Simulation summary

According to r²SCAN+SOC, a 2D sheet of Ga<sub>2</sub>Mn<sub>2</sub>Se<sub>5</sub> (P-3m1, #164) (1 monolayer) (remark: not the ground state) has a total magnetic moment per atom of 1.1 Bohr magnetons per atom.

According to PBEsol, the (11-20) surface of VSnO2 (R-3m) (7.6 Å film) (remark: doubtful: the cells may be in different spin or electronic states, so their differences needn't come from the stated change) has a total magnetic moment per atom of 0.2 Bohr magnetons per atom.